First-principles data

At the r2SCAN meta-GGA level, SnGa2Ag9 in P4/mmm shows a mean net atomic charge of Ag from Bader analysis of -0.09 e, a mean net atomic charge of Ga from Bader analysis of 0.26 e and a mean net atomic charge of Sn from Bader analysis of 0.26 e.

At the r²SCAN+rVV10 level, C8H7N3O3 in Cc shows a mean net atomic charge of C from Bader analysis of 0.27 e, a mean net atomic charge of H from Bader analysis of 0.16 e, a mean net atomic charge of O from Bader analysis of -0.73 e and a mean net atomic charge of N from Bader analysis of -0.36 e.